Computed values

Formula; Symmetry; System; Functional; Remark; Formation energy [eV/atom]
B5N3PAs; Imm2; -; PET-MAD-S 1.6 (machine-learned potential); -; -0.4
Mn5Ni; Amm2; -; RPA@r2SCAN; -; 0.0
HfO9Sr3Ta2; P-3m1; -; TM; -; -3.1
ZrS (zirconium monosulfide); P63/mmc; -; r2SCAN; -; -1.8
Ca2GaPt2; Immm; -; r2SCAN+SOC; -; -1.0
CGaTa2; R-3m; -; PBEsol; -; -0.5
Sc2HfO; P63/mmc; -; HSE06; doubtful: it includes the strain energy of another functional's geometry; -1.5
C4HfSi2W; P3m1; P3m1-ordered, unlike-pair fraction 30%; LAK; doubtful: it includes the strain energy of another functional's geometry; 0.1
CCrMnSc2Si2; Cm; Cm-ordered, unlike-pair fraction 33%; PBEsol; -; -0.7
Au2CdS4Si; Pmn21; -; r2SCAN; -; -0.4
C3In3Sc; P63/mmc; -; PBEsol; -; 0.5
Cr8Os; I4/mmm; -; GAM; doubtful: it includes the strain energy of another functional's geometry; 0.2
Hg2P2Yb; P-3m1; -; HSE06; -; -0.4
C2NbZr; P-3m1; -; r2SCAN; -; -0.9
Bi2In7; P-31m; -; HSE06; doubtful: it includes the strain energy of another functional's geometry; 0.0
Ti4Se7Te; P3m1; -; N12; doubtful: it includes the strain energy of another functional's geometry; -1.0
InSb2Zn2; Fmm2; -; PBEsol; -; 0.1
HfSTe; P2/m; -; RPA@r2SCAN; -; -1.4
HfGeO4; Cmmm; -; SevenNet-0 (machine-learned potential); -; -2.6
CsScMgF6; P312; -; r2SCAN; -; -3.9
Al3Fe4Ge; P4/mmm; -; HSE06; -; 0.2
Al7AsP3Sb3; Imm2; -; PET-OMAD-S (machine-learned potential); -; -0.1
As2MnNiSr; I-4m2; -; HSE06; doubtful: it includes the strain energy of another functional's geometry; -0.7
RbNa2P; Pmmn; -; PBEsol; -; -0.3